Calculations on MoO3/Mo(321) (1.11 nm² cell) with optB88-vdW//rev-vdW-DF2 (remark: not checked against measurements) yield a mean adsorption energy per adsorbate (negative if bound) (0.9 per nm²) of -7.35 eV, a mean adsorption energy per adsorbate (negative if bound) (3.6 per nm²) of -7.41 eV, a mean adsorption energy per adsorbate (negative if bound) (7.2 per nm²) of -5.72 eV and a mean adsorption energy per adsorbate (negative if bound) (8.1 per nm²) of -5.40 eV. With optB88-vdW on rev-vdW-DF2 geometries, we obtain for an ordered monolayer of the phosphonic acid C12H24F3O3P (R-PO(OH)2 → RPO3H* + H*, R = 12,12,12-trifluorododecyl, H* on a surface anion) on clean rutile TiO2(110) (3.49 molecules per nm², 2 per cell) (remark: this kind of calculation missed its lab check; sensitive to the slab's thickness; such changes were mostly too negative; protons moved, so the layer isn't quite the equation's product) a change in work function on coating (the step in the vacuum level, with no band bending) of -0.52 eV. Calculations on the band of the umbrella of CH3 bonded to Si (8 modes per cell) on α-cristobalite SiO2(101) with 4.9 Si-CH3 per nm² (1.6 nm² cell) with r²SCAN+rVV10 (remark: not checked against measurements) yield an infrared intensity (per cell, field normal to the surface) of 170 km/mol. With HSE06 on r²SCAN+rVV10 geometries, we obtain for a slab model of the orthorhombic Pca21 Hf0.5Zr0.5O2 (101) surface (free-standing, 8 cation layers) (polar axis c, Hf and Zr in alternate planes, at +3% biaxial strain, with 1 × (OH⁻ added on the positive face and H⁺ added on the negative face) per 39 Å² cell) (remark: not checked against measurements; the bare film is only metastable; sensitive to the arrangement of H) a change in ionisation energy from the bare film (from the bulk band edge, mean of both faces) of 0.28 eV. Calculations on an O atom (bonded to 1 In, 1 Ga and 1 Zn; 3.90 Å from the defect) at interstitial H (charge -1; as H on metal; nearest metals Zn at 1.8 Å, Zn at 1.8 Å, Zn at 2.5 Å, Zn at 2.7 Å and In at 3.0 Å) in amorphous In-Ga-Zn oxide (In:Ga:Zn = 1:1:2) with DFT (r2SCAN) (remark: such values missed their lab check; a learned potential made the glass; usually not the lowest form at this charge) yield a quadrupole coupling C_Q of ¹⁷O of 3.72 MHz and a field-gradient asymmetry η of 0.55. With DFT (r2SCAN), we obtain for a free-standing 1.73 nm thick (010) film of ZrSi2 (Cmcm) (11 atomic layers, both faces Si-terminated and cut 2.14 Å above the next Zr layer, 300 K, current along [001], by projection on atomic spheres) a share of the ballistic conductance (layer 1 from the top, Si) of 18.6 %, a share of the ballistic conductance (layer 2 from the top, Zr) of 16.5 %, a share of the ballistic conductance (layer 3 from the top, Si) of 2.6 %, a share of the ballistic conductance (layer 4 from the top, Si) of 2.0 %, a share of the ballistic conductance (layer 5 from the top, Zr) of 8.8 % and a share of the ballistic conductance (layer 6 from the top, Si) of 3.1 %. Calculations on the reaction CCHCHCHO* + O* → CCHCHCO* + OH* on Pt(111) with RPBE//rev-vdW-DF2 (remark: not checked against measurements) yield a reaction energy (each species adsorbed separately) of -0.88 eV. With RPBE//rev-vdW-DF2, we obtain for the reaction SiH3N(CH3)2* → SiH2N(CH3)2* + H* on Si-terminated PtSi(011) (axes b < a < c) precovered with 3.8 PF3 per nm² (1.58 nm² cell) (remark: counts from the reactant's rearranged layer; any barrier to entering the layer is left out) an energy of the transition state relative to the gas-phase reactant of 1.22 eV.